{"compound": "FeIr3", "space_group": "Pm-3m, #221", "system": "Fe-site Ga, 1 in 8", "method": "TM", "spin polarization near E_F [%]": 24.64}
{"compound": "Gd2AgZn", "space_group": "P4/mmm, #123", "system": "(110) facet, 10.1 Å film", "method": "SOGGA", "electron work function [eV]": 3.17}
{"compound": "BiGaO3", "space_group": "R-3, #148", "method": "HSE06", "remark": "doubtful: it relaxed to a cell whose proportions differ from the given one's by over 8%", "computed largest E_g near the Fermi energy [eV]": 4.566, "computed occupied-unoccupied gap [eV]": 4.566}
{"compound": "SrTl3", "system": "(111) thin film, about 8 Å thick, with Ba for the outermost Sr", "method": "HSEsol", "electron work function [eV]": 2.86}
{"compound": "Mo5Ag2", "space_group": "I4/mmm", "system": "Zn substituting for Ag, 25% Zn", "method": "WC", "DOS within ~0.4 eV of E_F [states/eV per atom]": 0.809}
{"compound": "Mn2Fe3Ge3", "space_group": "R-3m", "method": "PET-OMat-S (machine-learned potential)", "volume per atom [Å³/atom]": 11.7}
{"compound": "Fe8Pt", "space_group": "I4/mmm, #139", "system": "(100) facet, 12.8 Å film", "method": "vdW-DF2", "DOS within ~0.2 eV of E_F [states/eV per atom]": 1.267, "spin polarization near E_F [%]": -4.48, "maximum site-projected spin moment [μB]": 2.744}
{"compound": "HfTa5Mn6", "space_group": "Cmmm, #65", "system": "(010) facet, 19.4 Å film", "method": "optPBE-vdW", "remark": "doubtful: it includes the strain energy of another functional's geometry", "surface energy γ [J/m2]": 2.99}
{"compound": "SrCaSi", "space_group": "F-43m, #216", "system": "neutral vacancy on the Sr sublattice, 24-atom cell", "method": "SOGGA", "remark": "doubtful: the moment doesn't fit the electron count, so bands are partly filled on this k-mesh", "total spin moment per cell [μB]": 1.569, "maximum site-projected spin moment [μB]": 0.070}
{"compound": "B2 CoFe", "space_group": "Pm-3m, #221", "system": "Fe-site Pb, 1 in 16", "method": "PBEsol+DMFT", "largest paramagnetic-state d-shell local moment at long times [μB]": 2.394, "largest instantaneous d-shell magnetic moment [μB]": 2.660}
{"compound": "HfIn2", "space_group": "I4_1/amd, #141", "system": "(001) facet, 6.7 Å film", "method": "WC", "remark": "doubtful: it includes the strain energy of another functional's geometry", "surface energy γ [J/m2]": 1.40}
{"compound": "Ga2NP", "space_group": "Cm", "system": "(010) surface, 7.0 Å film", "method": "r2SCAN+rVV10", "ionization potential (IP) [eV]": 5.20}
{"compound": "sodalite-type Ca4Al6O13", "method": "LC-ωPBE", "computed largest E_g near the Fermi energy [eV]": 10.97, "computed occupied-unoccupied gap [eV]": 10.97}
{"compound": "NbW2", "space_group": "Cmmm, #65", "system": "(100) facet, 6.4 Å film", "method": "r2SCAN", "DOS within ~0.2 eV of E_F [states/eV per atom]": 1.058}
{"compound": "Ir2Rh", "space_group": "P-3m1, #164", "system": "(10-10) facet, 9.3 Å film", "method": "r2SCAN", "computed E_gap [eV]": 0.00}
{"compound": "KLiPdCl6", "space_group": "P312, #149", "system": "Cl-site Br, 1 in 36", "method": "r2SCAN+rVV10", "ΔE_sub [eV]": 0.24}
{"compound": "La3Ru2Sn7", "space_group": "P2/m", "system": "neutral La vacancy (next to 4 Ru and 10 Sn), 24-atom cell", "method": "PBEsol", "DOS within ~0.4 eV of E_F [states/eV per atom]": 0.613}
{"compound": "Sc3Cu2Ga3", "space_group": "Cmcm, #63", "system": "Sc-site Lu (next to 4 Cu, 7 Ga and 4 Sc), 1 in 18", "method": "PBEsol", "DOS within ~0.4 eV of E_F [states/eV per atom]": 0.664}
{"compound": "W2Cr", "system": "(101) thin film, about 12 Å thick ({310} on the underlying cubic axes), with Mo for the outermost W", "method": "HSE06", "electron work function [eV]": 3.40}
{"compound": "Sr3FeCu2O9", "space_group": "P-3, #147", "system": "neutral vacancy on the Sr sublattice (site 1 of 2), 45-atom cell", "method": "HSE06", "DOS within ~0.4 eV of E_F [states/eV per atom]": 0.237, "spin polarization near E_F [%]": -54.82, "total spin moment per cell [μB]": 17.85, "maximum site-projected spin moment [μB]": 2.858}
{"compound": "ZrTiSe4", "space_group": "P2/m", "system": "Na substituting for Zr, 1 in 4", "method": "r2SCAN", "DOS within ~0.4 eV of E_F [states/eV per atom]": 0.248}
{"compound": "Ti2Te3", "space_group": "C2/m, #12", "system": "(010) facet, 3.7 Å film", "method": "PBEsol", "ionization potential (IP) [eV]": 4.70}
{"compound": "La2TiZnAs2O2", "space_group": "P-4m2, #115", "method": "HSE06", "computed E_gap [eV]": 0.00}
{"compound": "CaB2S4", "space_group": "Cc, #9", "method": "DSH", "computed largest E_g near the Fermi energy [eV]": 4.287, "computed occupied-unoccupied gap [eV]": 4.287}